DFT results

gas-phase dissociation GaCpCl2⁻ (rearranged) → GaCpCl + Cl⁻ by ωB97M-V//ωB97X-D3(BJ) (remark: not checked against measurements) -> dissociation energy at 0 K 1.99 eV
orthorhombic Cu3Al (Pmmn, orthorhombic), top-surface normal (001), J ∥ [100], single crystal, p = 0, b > a setting by r2SCAN + a Boltzmann size-effect model (remark: not checked against measurements; its bulk resistivity comes from a calculation that missed its lab check) -> square-wire resistivity at 295 K (5 nm wide) 18.8 μΩ cm, square-wire resistivity at 295 K (10 nm wide) 11.1 μΩ cm, square-wire resistivity at 295 K (20 nm wide) 7.14 μΩ cm
gas-phase dissociative ionization e⁻ + HMe-amd → CH3NCCH3⁺ + NHMe + 2 e⁻, parent molecule: N,N'-dimethylacetamidine by r2SCAN-D4//ωB97X-D3(BJ) -> thermochemical threshold energy at 0 K 9.36 eV
a free-standing (110) film of 6 cation layers cut from tetragonal (P42/nmc) HfO2, indexed on a 3.6 × 3.6 × 5.2 Å cell, with 4 H2O taken up on each face per 26 Å² cell by PBEsol on r2SCAN+rVV10 geometries (remark: the same calculation in r2SCAN+rVV10 missed its lab check) -> surface energy (mean of both faces, relative to the crystal and free H2O at 0 K) -1.22 J/m2
Ir(111)-(2×2)-O (θ = 1/4, fcc sites), O atom (bonded to O, and to Ir of the surface) of intact adsorbed O3, adsorption density 0.98 nm⁻² by r2SCAN ΔSCF on r2SCAN+rVV10 geometries (remark: not checked against measurements; at best metastable, as a reacted form is lower) -> core-level O 1s binding-energy shift (relative to O bonded to O in gaseous O3, after adding the adsorbate-free surface's work function) -5.37 eV, initial-state part of the O 1s shift (relative to O bonded to O in gaseous O3, after adding the adsorbate-free surface's work function) -0.38 eV, final-state (screening) part of the O 1s shift (relative to O bonded to O in gaseous O3, after adding the adsorbate-free surface's work function) -4.99 eV
single ruthenium adatom on W(110) whose surface layer is a quarter Mo by r2SCAN+rVV10 (remark: the added element's arrangement is assumed) -> distance to the nearest W atom (at its lowest site) 2.40 Å, height above the clean surface's outermost atom (at its lowest site) 1.78 Å, Bader charge (at its lowest site) -0.65 e, magnitude of its Hirshfeld spin moment (at its lowest site) 0.00 μB
organosilicate glass (SiCOH) with 25% of the bridging O atoms replaced by CH2 (Si32C16O48H32 supercell), reaction Si-C + NH3 → Si-NH2 + H-C of one molecule with one Si-C bond, scission of one 1.88 Å bond chosen for its low-lying transition state, with 1 O and 3 C around the attacked silicon and 2 H and 2 Si around the leaving carbon, whose other bonds lie 103°, 112° and 120° from it by r2SCAN+rVV10 (remark: not checked against measurements; the glass is a bond-switching model) -> energy of the molecule beside the bond before it reacts (relative to the free gas and the empty glass) 0.80 eV
TaN (P-6m2), free-standing 0.43 nm thick (0001) film, 3 atomic layers, both faces Ta-terminated, 300 K, current along [11-20] by RPBE on rescaled r2SCAN geometries (remark: not checked against measurements; functionals differ widely on its moments) -> ballistic conductance per width (Fermi level shifted by -0.2 eV) 9.87 G₀/nm, ballistic conductance per width (Fermi level shifted by -0.1 eV) 9.06 G₀/nm, ballistic conductance per width (Fermi level shifted by +0.1 eV) 5.93 G₀/nm, ballistic conductance per width (Fermi level shifted by +0.2 eV) 4.73 G₀/nm
the aqueous reaction HCl + SiH(OSiH3)3 → H2 + SiCl(OSiH3)3, undissociated molecules at 1 mol/L in pure water, no explicit solvent by PBE0-D3(BJ)/SMD//B3LYP-D4 (remark: checked against only a few measurements) -> Gibbs energy of reaction at 25 °C -73.6 kJ/mol
indium monoarsenide, Zr dopant on an In site (Zr_In), net charge +1 e by PBEsol (remark: the host's gap nearly or wholly closes in this functional) -> stretching force constant between Zr and As (the 4 nearest As) 6.9 eV/Å²
gas-phase reaction IrCl(PF3)2 + H2 → IrH(PF3)2 + HCl by transition-state theory on CCSD(T)//PBE0-D3(BJ) (remark: not checked against measurements; the saddle lies below the separated products; oxidative addition wasn't searched) -> log10 of the rate per molecule in s⁻¹ under 100 Pa of the co-reactant (200 °C) -4.2, log10 of the rate per molecule in s⁻¹ under 100 Pa of the co-reactant (300 °C) -1.9, log10 of the rate per molecule in s⁻¹ under 100 Pa of the co-reactant (400 °C) -0.3
InGaZnO4 in the amorphous state, O vacancy (charge +1; the missing O was bonded to 2 Ga and 1 Zn; nearest metals Ga at 1.8 Å, Ga at 1.8 Å, Zn at 2.4 Å, Ga at 3.9 Å and In at 3.9 Å) by LAK on r2SCAN geometries (remark: not checked against measurements; a learned potential made the glass; this form is never the stable one in HSE06) -> standard deviation of the whole ESR pattern from In, Ga and H hyperfine splittings 40.2 mT, standard deviation of the whole ESR pattern from In, Ga and H hyperfine splittings (without the nucleus that adds most) 22.8 mT, participation ratio of the spin (as a share of a cell of about 170 atoms) 0.056
single GeS sheet adopting the SnS crystal structure, at +4% biaxial strain, uniform polarization reversal at fixed lattice, at the transition state by r2SCAN+rVV10 (remark: not checked against measurements) -> shortest Ge-S distance (Ge with 5 neighbors) 2.31 Å, longest Ge-S distance (Ge with 5 neighbors) 3.42 Å, shortest Ge-S distance (Ge with 4 neighbors) 2.33 Å, longest Ge-S distance (Ge with 4 neighbors) 3.57 Å
beta-Ga2O3 (C2/m), Ta on Ga's site, octahedral Ga site, charge +2, no free-carrier scattering, 1e20 defects/cm³, averaged over directions by HSE06 (partly with r2SCAN force constants) + T-matrix and Boltzmann transport (remark: the same calculation in r2SCAN missed its lab check on dopants that give free carriers) -> lattice thermal conductivity at 300 K (with only the defect's mass change) 14.0 W/(m K)
MoO(OH)I2(ads) → MoOI2(ads) + OH(ads) on Mo(111) by harmonic transition-state theory on optB88-vdW//rev-vdW-DF2 (remark: the same calculation in rev-vdW-DF2 missed its lab check on barriers; the barrier may be far too high, as the path may not begin at the reactant's lowest pose; only an estimate, as no saddle converged) -> log10 of the forward rate constant in s⁻¹ (200 °C) 3.0, log10 of the forward rate constant in s⁻¹ (300 °C) 4.8, log10 of the forward rate constant in s⁻¹ (400 °C) 6.0
cleavage of the Ge–Sn bond by aqueous HF2⁻ in the Ge(OH)3-SnH3 cluster model of GeSn, with 3 extra explicit water molecules and 1 M etchant, via an associative route by ωB97M-V/SMD//B3LYP-D4 (remark: this method missed its lab check) -> electronic energy of the reactant complex relative to the separated reactants -50.0 kJ/mol, electronic energy of the first transition state relative to the separated reactants (Ge-F forms) -22.5 kJ/mol, electronic energy of the first intermediate relative to the separated reactants (adduct) -31.6 kJ/mol, electronic energy of the second transition state relative to the separated reactants (Ge-Sn breaks) 43.0 kJ/mol, electronic energy of the second intermediate relative to the separated reactants (with the bond broken and a new group on the center) 32.0 kJ/mol, electronic energy of the third transition state relative to the separated reactants (Ge-F forms and H transfer) 43.7 kJ/mol
BAs (F-43m), intrinsic stacking fault on (111), under 3% tensile strain along the plane's normal, counting the work against that constant stress by LDA on r2SCAN geometries -> step in an electron's potential energy across the fault (going towards the cation face) -0.038 eV
isolated neutral Ca–Cr diatomic system, state: lowest found, energy reference: free atoms by scalar-relativistic ωB97M-V (remark: not checked against measurements) -> interaction energy (0.2 Å apart) 9155.2 eV, interaction energy (0.25 Å apart) 5729.5 eV, interaction energy (0.3 Å apart) 3740.8 eV, interaction energy (0.35 Å apart) 2516.3 eV, interaction energy (0.4 Å apart) 1749.3 eV, interaction energy (0.45 Å apart) 1260.6 eV
T-phase (P42/nmc) ZrO2 (001) film with 4 layers of metal ions and vacuum on both sides, pristine surface, indexed using lattice parameters 3.6, 3.6 and 5.2 Å by r2SCAN+rVV10 (remark: this method missed its lab check) -> change from the bulk in the spacing between cation layers 1 and 2 (counted from the surface, mean of both faces) 1.9 %, change from the bulk in the spacing between cation layers 2 and 3 (counted from the surface, mean of both faces) 1.5 %
formation of CH3CCHC(CH2)O* and O* from adsorbed CH3C(O)CHC(CH2)O on (010)-oriented ScSi with Sc/Si surface termination (Miller indices for c < a < b) by harmonic transition-state theory on rev-vdW-DF2 (remark: this method missed its lab check on barriers; the program warned about an electronic state; the surface itself rearranges) -> log10 of the forward rate constant in s⁻¹ (200 °C) -1.1, log10 of the forward rate constant in s⁻¹ (300 °C) 1.3, log10 of the forward rate constant in s⁻¹ (400 °C) 2.9, log10 of the backward rate constant in s⁻¹ (300 °C, per site at unit coverages) 1.1
α-quartz silicon(IV) oxide (P3_221, trigonal), Cu-C pair (Cu_i–C_O), charge 0, spin 1/2, about C1 symmetry, nucleus: O with 2 Si at 1.61 Å, 3.36 Å from the atom with the most spin by PBEsol on HSE06 geometries -> isotropic ¹⁷O hyperfine coupling a -4.28 MHz, axial ¹⁷O hyperfine coupling b (A∥ = a + 2b) -0.95 MHz, quadrupole coupling eQVzz/h of ¹⁷O -5.26 MHz, net spin on the atom (in its Voronoi cell) 0.011 electrons
surface dissociation step N2H4(ad) → 2 NH2(ad) on ruthenium(0001) by harmonic transition-state theory on RPBE//rev-vdW-DF2 -> log10 of the forward rate constant in s⁻¹ (200 °C) 10.7, log10 of the forward rate constant in s⁻¹ (300 °C) 11.1, log10 of the forward rate constant in s⁻¹ (400 °C) 11.4, log10 of the backward rate constant in s⁻¹ (300 °C, per site at unit coverages) -3.5, log10 of the reaction probability per collision from the gas (300 °C) -0.2
clean C54-TiSi2(001), reaction Ru(dmbd)(CO)3 → Ru(dmbd)(CO)2* + CO* (Ru(dmbd)(CO)3 = tricarbonyl(2,3-dimethylbutadiene)ruthenium), in-plane cell area 1.57 nm² by RPBE//r2SCAN+rVV10 (remark: r2SCAN+rVV10 missed its lab check on barriers; other bonds change too; the slab has a lower form) -> activation barrier (from the adsorbed state) 0.75 eV, transition-state energy (relative to the separated reactants) 0.17 eV
Si–Cl bond-breaking reaction of SiH3-Cl with HF in water, with 3 extra explicit water molecules and 1 M etchant, via an associative route by ωB97M-V/SMD//B3LYP-D4 (remark: this method missed its lab check) -> electronic energy of the reactant complex relative to the separated reactants -16.3 kJ/mol, electronic energy of the first transition state relative to the separated reactants (Si-F forms and 2 H transfers) -14.7 kJ/mol, electronic energy of the intermediate relative to the separated reactants (adduct) -37.9 kJ/mol, electronic energy of the product complex relative to the separated reactants -57.8 kJ/mol
monoclinic (P21/c) Hf0.5Zr0.5O2 with In on 3.12% of the cation sites and Ta on 3.12% of the cation sites, stress-free, one quasi-random Hf15Zr15InTaO64 cell by r2SCAN (remark: not checked against measurements) -> energy relative to the polar Pca21 phase -52.7 meV per formula unit
C (Fd-3m), interstitial H next to interstitial H, charge 0, C3v symmetry, local vibrational mode: the 2nd highest of 3, shared by the defect's H and H by HSE06 at r2SCAN's lattice -> harmonic wavenumber 3715 cm-1
adsorbate-free Si(001)-(2x1), band of the antisymmetric deformation of GeH3 bonded to Si (2 modes per cell) at the reacting site after the step GeH4(g) → GeH3* + H* (at the two atoms of one dimer (bare Si and bare Si)), 2.4 nm² per periodic cell by PBEsol (remark: not checked against measurements; the product may have lower forms) -> infrared intensity (per cell, field normal to the surface) 1.4 km/mol
gas-phase ion-pair formation e⁻ + CuCl(py) → CuCl⁻ + pyridine⁺ + e⁻, py: pyridine by B2GP-PLYP-D3(BJ)//ωB97X-D3(BJ) (remark: not checked against measurements) -> thermochemical threshold energy at 0 K 9.86 eV
gas-phase reaction Rh(acac)(C4H6) → Rh(acac) + butadiene, C4H6: butadiene, acac: acetylacetonato by ωB97M(2)//PBE0-D3(BJ) (remark: not checked against measurements; a ground state's spin is unsure) -> bond dissociation enthalpy at 298 K 334.2 kJ/mol
amorphous ternary oxide containing gallium and zinc in a mole ratio of 1 to 5, O atom (neighbours Ga at 1.88 Å (which has 4 O), Zn at 1.96 Å (4 O), Zn at 2.09 Å (4 O), Zn at 2.18 Å (4 O); 2.66 Å from the defect) at an O vacancy (charge +2; the missing O was bonded to 1 Ga and 2 Zn; nearest metals Zn at 2.3 Å, Zn at 2.6 Å, Zn at 2.7 Å, Zn at 2.7 Å and Ga at 3.1 Å) by LAK on r2SCAN geometries (remark: such values missed their lab check; a learned potential made the glass; includes a lasting rearrangement of the glass) -> quadrupole coupling C_Q of ¹⁷O 3.37 MHz, field-gradient asymmetry η 0.29
rhombohedral Zr3Pd4 (R-3, rhombohedral), at the r2SCAN equilibrium geometry by PBEsol -> mean Fermi velocity 2.94 ×10⁵ m/s
AlN(0001) with θ(NH2) = 0.75 and θ(NH3) = 0.25 per top-layer Al atom, reaction MoCl5 → MoCl4(NH)* + Cl* (in which its Mo-Cl bond parts, with what it took from the surface in brackets), in-plane cell area 1.00 nm² by r2SCAN+rVV10 (remark: this method missed its lab check on barriers; includes a surface proton's move; other bonds change too; the polar slab has an unscreened field) -> activation barrier (from the adsorbed state) 1.60 eV